{"compound": "ordered W0.5Mo0.5S1.5Te0.5", "space_group": "R3m", "system": "point defect Va_S^× (site 3 of 3), supercell of 24 atoms", "method": "rVV10", "remark": "doubtful", "net spin magnetic moment per cell [μB]": 0.122, "largest atomic spin magnetic moment [μB]": 0.030}
{"compound": "Ag3K3Sb2", "space_group": "R-3m", "system": "point defect Ge_Sb, on 1 of 8 sublattice sites", "method": "DFT-r2SCAN", "net spin magnetic moment per cell [μB]": 1, "largest atomic spin magnetic moment [μB]": 0.253}
{"compound": "Zn3Sn2O7", "space_group": "Cmc21", "system": "neutral Sn vacancy, 48-atom cell", "method": "N12", "net spin magnetic moment per cell [μB]": 3.998, "largest atomic spin magnetic moment [μB]": 0.613}
{"compound": "Te6VZr2", "system": "point defect Va_Te^× (next to 3 Zr) in a sheet, supercell of 27 atoms", "method": "TM", "remark": "doubtful", "net spin magnetic moment per cell [μB]": 6.018}
{"compound": "VPd3", "space_group": "Pm-3m", "system": "In substituting for V, 1 in 8", "method": "DFT-HSE06", "remark": "doubtful", "net spin magnetic moment per cell [μB]": 12.39}
{"compound": "wurtz-stannite Ag2CdS4Si", "system": "substitutional vanadium impurity at the Cd site, on 1 of 4 sublattice sites", "method": "DFT-r2SCAN", "net spin magnetic moment per cell [μB]": 3, "largest atomic spin magnetic moment [μB]": 2.470}
{"compound": "AgBC4N4", "space_group": "P-43m", "system": "point defect Te_B, on 1 of 4 sublattice sites", "method": "DFT-PBEsol", "net spin magnetic moment per cell [μB]": 1, "largest atomic spin magnetic moment [μB]": 0.190}
{"compound": "La2Lu2O9Y2", "space_group": "P-3m1", "system": "point defect Zr_Y, on 1 of 6 sublattice sites", "method": "r2SCAN+D3(BJ)-ATM", "net spin magnetic moment per cell [μB]": 1, "largest atomic spin magnetic moment [μB]": 0.063}